{"formula": "C", "sg": "C2/m", "case": "neutral monovacancy (Vac_C) (site 1 of 2), periodic cell with 36 atoms", "xc": "rev-vdW-DF2", "average displacement of first-nearest-neighbor atoms away from the defect site [Å]": 0.045, "maximum change in position of a host atom [Å]": 0.169}
{"formula": "PbFe8SbAs2", "sg": "I4mm", "xc": "MACE-MPA-0 (machine-learned potential)", "formation energy [eV atom⁻¹]": 0.14}
{"formula": "4H-GeC", "sg": "P63mc", "case": "N substituting for C (site 2 of 2), under -2% of biaxial strain in the (0001) plane, 25% N", "xc": "PBEsol", "unit cell dimension a [Å]": 3.157, "c-axis lattice parameter [Å]": 10.68, "doped-site bond distance d_avg, averaged over the 4 nearest neighbours [Å]": 1.974, "change in cell volume per atom [%]": 0.652}
{"formula": "AlCl3", "sg": "C2/m", "case": "2D sheet, 2-layer-thick film", "xc": "TPSS", "conduction band minimum below the vacuum level [eV]": 2.25}